| Compound | Symmetry | Functional | Result |
|---|---|---|---|
| BiSI | P21/m | r2SCAN+rVV10 shifted to the HSE06 gap | n (λ = 589 nm, E at 21° to c) 2.94; refractive index for 589 nm light polarised at an angle of 17° to the a-axis 3.23; refractive index along the b axis at 589 nm 3.36 |
| Ag$_{3}$NbS$_{4}$ | Pmn2$_{1}$ | r2SCAN shifted to the HSE06 gap | index of refraction for a-polarized light (589 nm) 3.21; refractive index along the b axis at 589 nm 3.25; refractive index along the c axis at 589 nm 3.36 |
| PdSe$_{6}$Cl$_{2}$ | P2$_{1}$/c | r2SCAN+rVV10 shifted to the HSE06 gap | refractive index for 589 nm light polarised at an angle of 8° to the a-axis 2.60; n (λ = 589 nm, E nearly ⊥ ab) 3.11; refractive index along the b axis at 589 nm 3.56 |
| V$_{2}$O$_{3}$F | Imma | r2SCAN+U shifted to the HSE06 gap | index of refraction for a-polarized light (589 nm) 3.23; refractive index along the b axis at 589 nm 3.40; refractive index along the c axis at 589 nm 3.00 |
| MgZn$_{4}$S$_{5}$ | P3m1 | r2SCAN shifted to the HSE06 gap | ordinary refractive index at 589 nm 2.29; refractive index along the c axis at 589 nm 2.30 |
| KNa$_{5}$Bi$_{2}$ | P3m1 | r2SCAN+rVV10 shifted to the HSE06 gap | ordinary refractive index at 589 nm 3.75; refractive index along the c axis at 589 nm 4.17 |
| Sr2AlSbTe5 | Cmc21 | r2SCAN+rVV10 shifted to the HSE06 gap | index of refraction for a-polarized light (589 nm) 5.27; refractive index along the b axis at 589 nm 3.93; refractive index along the c axis at 589 nm 4.24 |
| K$_{2}$UOS$_{3}$ | Immm | r2SCAN+rVV10 shifted to the HSE06 gap | index of refraction for a-polarized light (589 nm) 2.32; refractive index along the b axis at 589 nm 3.33; refractive index along the c axis at 589 nm 3.03 |